Formula; Space group; System; Method; Remark; Result
NiHgF6; R-3; Cd substituting for Hg, 1 in 4; TPSS; doubtful: it includes the strain energy of another functional's geometry; energy of substitution -2.29 eV
La3Sc3As2S; #8; -; AM05; doubtful: it includes the strain energy of another functional's geometry; excess enthalpy over a mechanical mixture of C2/m Sc6As2S and C2/m La6As2S 41.55 meV per atom
CaMgTaN3; #11; -; PET-MAD-S 1.6 (machine-learned potential); -; lowest zone-center optical phonon frequency (negative if imaginary) 32.18 cm^-1
Pb6SnTe7; #148; substitutional Bi on the Te site (BiTe) (next to 5 Pb and 1 Sn), 1 out of 14; PET-MAD-S 1.6 (machine-learned potential); -; energy of substitution 1.19 eV
Sc3CuZn3Si2; #157; -; GGA-PBEsol; -; density of electronic states g(E) within roughly 0.4 eV on either side of the Fermi level 0.316 states/eV per atom
ordered SrSe0.8Te0.2 (100); #87; film thickness 5.0 Å; GW (G0W0@r2SCAN); -; calculated minimum direct band gap 4.579 eV
ordered W0.5Mo0.5Si0.5Ge1.5; #38; neutral antisite Si on the W sublattice (SiW), 36-atom supercell, elemental reference states; HSE; doubtful: it includes the strain energy of another functional's geometry; defect formation enthalpy ΔH_f 4.76 eV
Ir3Al4 (0001); #166; film thickness 20.2 Å; HSE; -; density of electronic states g(E) within roughly 0.2 eV on either side of the Fermi level 0.377 states/eV per atom